Within HSEsol, Se-site Cl in CoTi$_{3}$Zr$_{3}$Se$_{2}$ in P-62m (8.33% Cl) is found to have a density of states within about 0.4 eV of the Fermi level of 0.476 states/eV per atom.
Within r²SCAN+SOC, rocksalt InP in Fm-3m is found to have a density of states within about 0.4 eV of the Fermi level of 0.452 states/eV per atom.
Within GGA-PBEsol, Pd$_{6}$RhPtMn in Cm (remark: not the ground state) is found to have a density of states within about 0.4 eV of the Fermi level of 1.333 states/eV per atom, a spin polarisation near the Fermi level of 17.40 %, a largest spin moment on one atom of 3.675 μB and an energy of mixing from MnRh2Pd6 and MnPt2Pd6 in the C2/m structure of 0.751 meV/atom.
Within HSEsol, Al$_{6}$Co$_{5}$Ru in C2/m is found to have a density of states within about 0.4 eV of the Fermi level of 0.133 states/eV per atom.
A neutral P antisite on the W site in alpha-WP$_{2}$ (36-atom cell) was studied in GGA-PBEsol (remark: doubtful: the average over energy may be far from the value at the Fermi level itself, and can even change the other way), where its density of states within about 0.4 eV of the Fermi level equals 0.292 states/eV per atom.
Vanadium-site Cr in VKCs$_{2}$Cl$_{6}$ in Fm-3m (1 in 4) was studied in GGA-PBEsol (remark: doubtful: the average over energy may be far from the value at the Fermi level itself, and can even change the other way), where its density of states within about 0.4 eV of the Fermi level equals 0.312 states/eV per atom.
Ag substituting for Nb in NbS in P3m1 (1 in 18) was studied in AM05, where its density of states within about 0.4 eV of the Fermi level equals 0.569 states/eV per atom.
Within OFR2, Ta-site Nb in Sn$_{3}$TaSSe$_{7}$ in P3m1 (1 in 4) is found to have a density of states within about 0.4 eV of the Fermi level of 0.207 states/eV per atom.
Within TM, ScTe in P6$_{3}$/mmc is found to have a density of states within about 0.4 eV of the Fermi level of 0.658 states/eV per atom.
A free-standing 2D crystal of NbZrHfS$_{6}$ was studied in LDA, where its density of states within about 0.4 eV of the Fermi level equals 0.469 states/eV per atom.
Within GGA-PBEsol, BiNa$_{2}$Cs in P-3m1 is found to have a density of states within about 0.4 eV of the Fermi level of 0.375 states/eV per atom.
Within HSE, a neutral Mn vacancy in ZrMnLi$_{2}$Se$_{4}$ in P2/m (32-atom cell) (remark: not the ground state) is found to have a density of states within about 0.4 eV of the Fermi level of 0.113 states/eV per atom, a spin polarisation near the Fermi level of 96.44 %, a net spin moment of the cell of 13 μB and a largest spin moment on one atom of 4.419 μB.
Within LDA, a neutral As vacancy (site 1 of 2) in Al$_{2}$GaN$_{2}$As in P3m1 (48-atom cell) is found to have a density of states within about 0.4 eV of the Fermi level of 0.137 states/eV per atom.
Within r²SCAN, a neutral Ag antisite on the Mo site (site 3 of 3) in AgMo$_{7}$ in P4/mmm (32-atom cell) is found to have a density of states within about 0.4 eV of the Fermi level of 0.807 states/eV per atom.
Within LDA, In-site Ga in InAg$_{3}$ in C2/m (1 in 8) is found to have a density of states within about 0.4 eV of the Fermi level of 0.312 states/eV per atom.
Ti substituting for Ta (site 1 of 2) in 1T'-TaTe2 in C2/m (1 in 9) was studied in TM, where its density of states within about 0.4 eV of the Fermi level equals 0.446 states/eV per atom.
Within mBEEF, a neutral Pd antisite on the Sn site in SnPd$_{5}$Y in P4/mmm (28-atom cell) is found to have a density of states within about 0.4 eV of the Fermi level of 0.468 states/eV per atom.
Cu$_{4}$AgNiCo$_{6}$ in Cm was studied in GGA-PBEsol, where its density of states within about 0.4 eV of the Fermi level equals 1.015 states/eV per atom, its spin polarisation near the Fermi level equals -67.35 %, its shear modulus (Hill average) equals 76.65 GPa, its Young's modulus (Hill average) equals 202.8 GPa, its highest zone-centre vibration of the computed cell equals 294.8 cm⁻¹ and its largest spin moment on one atom equals 1.685 μB.
ReW$_{3}$S$_{7}$Se in P3m1 was studied in HSE06+D3(BJ), where its density of states within about 0.4 eV of the Fermi level equals 0.153 states/eV per atom.
Within HSE, Ga-site Cd (site 3 of 6) in Ga$_{3}$N$_{2}$As in P3m1 (1 in 18) is found to have a density of states within about 0.4 eV of the Fermi level of 0.054 states/eV per atom.
Ta substituting for Bi in La2BiO2 in I4/mmm (1 in 5) was studied in LDA, where its density of states within about 0.4 eV of the Fermi level equals 0.384 states/eV per atom.
Within WC, a neutral Si antisite on the Sn site in SnGeSi in P-3m1 (24-atom cell) is found to have a density of states within about 0.4 eV of the Fermi level of 0.182 states/eV per atom.
Within r²SCAN, a neutral Ni vacancy (site 1 of 3) in InNi$_{4}$Ca$_{2}$Sb$_{3}$ in P-4m2 (30-atom cell) is found to have a density of states within about 0.4 eV of the Fermi level of 0.535 states/eV per atom.
Within WC, Ta in Pm-3n (remark: doubtful: the average over energy may be far from the value at the Fermi level itself, and can even change the other way) is found to have a density of states within about 0.4 eV of the Fermi level of 1.099 states/eV per atom.